First-principles data

Q: What does r2SCAN+U give for Ni16Si7PoO32 (P-43m)?
A: The crystallographic density D$_{x}$ is 5.67 g/cm3 and the signed distance to the hull of all other phases (positive above) is 21 meV per atom.

Task: estimate the HSE06 result for ThTeS (P$\bar{6}$2m).
Answer: theoretical bandgap energy 0.59 eV

Q: What does r2SCAN+rVV10 give for Ba$_{2}$AgAsSe (P6$_{3}$/mmc)?
A: The crystallographic density D$_{x}$ is 5.80 g/cm3, the signed distance to the hull of all other phases (positive above) is 3 meV per atom and the cohesive energy per atom is 4.20 eV per atom.

Task: estimate the HSE06 result for Tl4HfSe4 (P-1).
Answer: theoretical min. direct gap 1.91 eV

Task: estimate the r2SCAN+rVV10 result for Ag2S (I4132).
Answer: total magnetic moment per atom 0.00 μB per atom

Q: What does r2SCAN give for InTaF$_{6}$ (Ia$\bar{3}$)?
A: The crystallographic density D$_{x}$ is 4.82 g/cm3, the signed distance to the hull of all other phases (positive above) is -60 meV per atom and the cohesive energy per atom is 5.08 eV per atom.

Q: What does r2SCAN+rVV10 give for Bi$_{6}$Zn$_{2}$Te$_{4}$Se$_{2}$S$_{5}$ (P3m1)?
A: The shear modulus G is 19 GPa and the modulus of elasticity is 48 GPa.

Task: estimate the HSEsol result for Mg$_{5}$Be$_{11}$Ga$_{2}$Te$_{18}$ (P1).
Answer: mean atomic volume 25.5 Å^3/atom

Q: What does HSE06 give for antifluorite beryllium carbide?
A: The theoretical min. direct gap is 5.14 eV.

Q: What does r2SCAN give for LuAl3C3 (R3m)?
A: The mean atomic volume is 12.1 Å^3/atom.

Q: What does r2SCAN give for Ta$_{2}$NbCo$_{3}$Si$_{3}$ (Pnma)?
A: The mean atomic volume is 13.1 Å^3/atom.

Q: What does HSE06 give for AcWN$_{3}$ (Pca2$_{1}$)?
A: The heat of formation is -1.00 eV per atom.

Q: What does r2SCAN+rVV10 give for Sr$_{3}$GeO$_{4}$(O$_{2}$) (Cmc2$_{1}$)?
A: The total magnetic moment per atom is 0.00 μB per atom.

Task: estimate the r2SCAN+rVV10 result for Li$_{2}$PbCd$_{21}$Se$_{24}$ (R3).
Answer: mean atomic volume 28.2 Å^3/atom

Q: What does the study of doping limits (r2SCAN, against HSE06's band edges) give for CdInAlO$_{4}$ (P4$_{1}$22)?
A: The p-type doping limit relative to the valence band maximum is 1.81 eV and the n-type doping limit (E$_{CBM}$ − E$_{F}$) is -0.27 eV.

Q: What does r2SCAN give for Bi4KRe16Ta14Ti4 (P4/mmm)?
A: The mean atomic volume is 18.5 Å^3/atom.

Task: estimate the r2SCAN result for K3W2O7 (I4/mmm).
Answer: crystallographic density D$_{x}$ 6.06 g/cm3, signed distance to the hull of all other phases (positive above) 32 meV per atom, cohesive energy per atom 5.52 eV per atom and total DOS at the Fermi energy 0.30 per eV per atom

Task: estimate the r2SCAN result for a (11$\bar{2}$0) slab of TiTa$_{2}$W$_{3}$Re$_{4}$ (R$\bar{3}$m).
Answer: E$_{surf}$ 3.41 J/m^2

Q: What does r2SCAN+rVV10 give for NaZr$_{2}$In$_{3}$ (P4/mmm)?
A: The total magnetic moment per atom is 0.00 μB per atom.

Q: What does r2SCAN give for a (105) slab of NiPd$_{2}$Pt$_{2}$ (P4/mmm)?
A: The work function φ is 5.21 eV.

Q: What does r2SCAN give for SrFe$_{2}$Ni$_{3}$ (P6/mmm)?
A: The bulk modulus B is 118 GPa.

Task: estimate the r2SCAN result for a neutral Zn vacancy in Zn20Ge2Si18AsN39 (P1).
Answer: net moment change per monovacancy (ΔM$_{vac}$) 0.00 μB

Task: estimate the r2SCAN result for Ni$_{3}$CuAlSi$_{3}$ (R3).
Answer: mean atomic volume 11.7 Å^3/atom

Task: estimate the r2SCAN+rVV10, against HSE06's band edges result for an interstitial hydrogen atom in ordered InAs$_{0.875}$P$_{0.125}$ (F$\bar{4}$3m).
Answer: ΔE$_{form}$(H_i, q = +1) at the VBM 1.02 eV